{"compound": "amorphous InGaZnO4 slab bearing 6.9 OH per square nanometer of surface", "system": "band of the bend of OH bonded to Ga (one mode per cell) at the reacting site before the step O-SiH2(NHtBu)* + H2O → O-SiH2(OH)* + tBuNH2 (earlier: SiH2(NHtBu)2 binds at O-H and loses NHtBu as tBuNH2), cell area 1.2 nm²", "method": "r²SCAN+rVV10", "remark": "not checked against measurements; one small patch, and a learned potential made the glass", "IR intensity per cell from the dynamic dipole normal to the surface [km/mol]": 2.3}
{"compound": "low-cristobalite SiO2(101) (single-silanol coverage: 4.9 nm⁻²)", "system": "band of the O-H stretch of OH bonded to Si (2 modes per cell) at the reacting site after the step O-Hf(C5H5)2Cl* + H2O → O-Hf(C5H5)2(OH)* + HCl (earlier: HfCp2Cl2 binds at O-H and loses Cl as HCl), cell area 1.6 nm²", "method": "r²SCAN+rVV10", "remark": "not checked against measurements; the product may have lower forms", "IR intensity per cell from the dynamic dipole normal to the surface [km/mol]": 44}
{"compound": "hydroxylated m-HfO2(-111) (2.3 terminal OH and 2.3 μ-OH per nm²)", "system": "band of the bend of OH bonded to two Hf (the 2nd highest in wavenumber of 4 such; one mode per cell) at the reacting site after the step O-H* + O-Hf(OH)3* → (O)2Hf(OH)2* + H2O (earlier: HfCl4 binds at O-H and loses Cl as HCl, then H2O replaces the grafted group's Cl with OH, releasing HCl (three times)), cell area 1.3 nm²", "method": "r²SCAN+rVV10", "remark": "not checked against measurements; the product may have lower forms", "IR intensity per cell from the dynamic dipole normal to the surface [km/mol]": 26}
{"compound": "Si(001)-(2×1) surface terminated with hydrogen except at the reaction site", "system": "band of the Ge-B stretch of BH2 bonded to Ge and Si (mixed with the bend of SiH bonded to B and two Si; skeletal bend at SiH bonded to B and two Si; the lower in wavenumber of 2 such; one mode per cell) at the reacting site after the step BH3(g) → BH2* + H* (at the two atoms of one dimer (bare Si and bare Ge)), cell area 2.4 nm²", "method": "rev-vdW-DF2", "remark": "not checked against measurements; other bonds also changed, which the equation doesn't show; the product may have lower forms", "IR intensity per cell from the dynamic dipole normal to the surface [km/mol]": 0.7}
{"compound": "β-Si3N4(0001) with NH2 and NH coverages of 6.0 and 6.0 nm⁻²", "system": "band of the Mo-N stretch of N bonded to Mo and Si (mixed with the twist of NH2 bonded to two Si; Si-N stretch of N bonded to Mo and Si; one mode per cell) at the reacting site after the step N-H* + MoCl5 → N-MoCl4* + HCl, cell area 1.5 nm²", "method": "rev-vdW-DF2", "remark": "not checked against measurements; other bonds also changed, which the equation doesn't show; the product may have lower forms", "IR intensity per cell from the dynamic dipole normal to the surface [km/mol]": 180}